At the r2SCAN+rVV10+SOC level, the point defect Pb_In (11-fold site) in hexagonal BaAu₄In₆ (space group P6̄m2) (1-in-18 replacement) (remark: doubtful) shows an average DOS within approximately ±0.4 eV of the Fermi level of 0.366 states/eV per atom.
At the DFT-PBEsol level, trigonal CsCdTlCl₆ (space group P312) shows a conduction-band effective mass of 1.00 m_0.
At the DFT-HSE06 level, a (11-20) film of BaMgAu2 (about 14 Å thick (on the ordered crystal's own axes)) shows an average DOS within approximately ±0.2 eV of the Fermi level of 0.449 states/eV per atom.
According to DFT-HSE06, a (001) film of Au2Cu3Al2 (about 13 Å thick (on the ordered crystal's own axes), with Ga for the outermost Al) has a computed band gap of 0.0 eV.